Calculated properties

TiNbAl2 in Pmn2_1 was studied in AM05 (remark: doubtful: it includes the strain energy of another functional's geometry), where its mixing energy relative to TiAl and NbAl in the Pnma structure equals -5.083 meV per atom.